Computed values

According to HSE, a neutral Pd vacancy in Zr4PdAu (P4/mmm) (24-atom cell) has an average DOS within approximately ±0.4 eV of the Fermi level of 0.537 states/eV per atom. At the r²SCAN+rVV10 level, a neutral Mn-site vacancy (V(Mn)) in MnBr2 (P6_3mc, No. 186) (24-atom cell) shows a net spin magnetization integrated over the cell of 32.99 Bohr magnetons and a maximum local spin moment of 4.513 Bohr magnetons. According to LDA, NbHfSe3Te (Pm, No. 6) has a theoretical band gap of 0.00 eV. According to r²SCAN+rVV10, WNb2TaTe8 (Imm2, No. 44) has an average volume per atom of 26.6 Å³/atom. According to rev-vdW-DF2, a Cd dopant on an Al site (Cd(Al)) in Al2CuRu (Fm-3m, No. 225) (1 in 16) has an average DOS within approximately ±0.4 eV of the Fermi level of 0.435 states/eV per atom. At the r²SCAN level, a neutral As-on-Mg antisite in Mg2Pd3As2 (C2/m) (28-atom cell, from the pure elements) shows an E_f of 1.49 eV. According to r²SCAN, Mn3Ga2Al (Cmmm) has a net magnetic moment μ of 1.40 Bohr magnetons per atom. At the HSE level, a Ni dopant on an Al site (Ni(Al)) (3-fold site) in Al3Rh (P6_3/mmc, No. 194) (1 in 24) (remark: doubtful) shows a substitution energy of 0.03 eV. According to vdW-DF-C09, the Cu4AgNi (10-10) surface (P-3m1, No. 164) (9.0 Å film) has a theoretical band gap of 0.00 eV. According to HSE, the SnRh6Mg5 (010) surface (Cmmm, No. 65) (6.6 Å film) (remark: doubtful) has an average DOS within approximately ±0.2 eV of the Fermi level of 0.396 states/eV per atom. At the optB88-vdW level, Pb substituting for In (site 4 of 4) in In4AlAsSb4 (P1) (1 in 12) (remark: doubtful: it includes the strain energy of another functional's geometry) shows a substitution energy of 0.67 eV. According to BEEF-vdW, the Hf5N4 (100) surface (I4/m, No. 87) (3.5 Å film) has a work function of 3.10 eV. At the GGA-PBEsol level, PbGeTeO6 (P312, No. 149) shows an average volume per atom of 13.7 Å³/atom. At the r²SCAN level, a Si dopant on a Bi site (Si(Bi)) in Bi4Ge3O12 (I-43d, No. 220) (1 in 8) shows a theoretical widest band gap in the vicinity of the Fermi level of 2.246 eV and a theoretical energy of the lowest unoccupied state relative to the highest occupied state of 2.246 eV. Experiment gives undoped Bi4Ge3O12 (eulytite, I-43d) a band gap of 4.1 eV (298 K, approximate). According to GGA-PBEsol, S substituting for Se (site 2 of 2) in La4SbSe3 (Pmmm) (1 in 12) has a substitution energy of -0.25 eV. According to HISS, the Co3FeY2 (10-10) surface (P6_3/mmc, No. 194) (4.4 Å film) (remark: doubtful: the cells may be in different spin or electronic states, so their differences needn't come from the stated change) has an average DOS within approximately ±0.2 eV of the Fermi level of 0.259 states/eV per atom, a spin polarisation of the electronic states near the Fermi level of 4.08 % and a maximum local spin moment of 3.119 Bohr magnetons. At the r²SCAN level, the GaNi7P2 (100) surface (I4/mmm, No. 139) (7.2 Å film) shows an average DOS within approximately ±0.2 eV of the Fermi level of 0.606 states/eV per atom. According to PET-OMat-S (machine-learned potential), a neutral Pd-on-Ca antisite in CaPd2GeSi (P4/nmm) (30-atom cell, from the pure elements) has an E_f of 2.18 eV. According to PET-OMat-S (machine-learned potential), a Si dopant on a Ga site (Si(Ga)) in GaTaSc (P4/nmm, No. 129) (1 in 8) has a substitution energy of -0.74 eV. At the HSE level, AlZn2Ca5 (Fmmm, No. 69) shows an average DOS within approximately ±0.4 eV of the Fermi level of 0.584 states/eV per atom. According to rVV10, a 2D sheet of PtVS2Se2 (C2/m, No. 12) (2 layers) has an average DOS within approximately ±0.2 eV of the Fermi level of 0.361 states/eV per atom, a spin polarisation of the electronic states near the Fermi level of 48.68 % and a maximum local spin moment of 1.067 Bohr magnetons. According to r²SCAN, the (100) surface of V3W2Mo3 (Immm) (6.1 Å film) has a theoretical band gap of 0.00 eV. At the SG4 level, In3Pt2Sr (Cmcm, No. 63) shows an average DOS within approximately ±0.4 eV of the Fermi level of 0.363 states/eV per atom. According to GGA-PBEsol, Cu2NbZr3 (P4/mmm, No. 123) has an average volume per atom of 17.8 Å³/atom.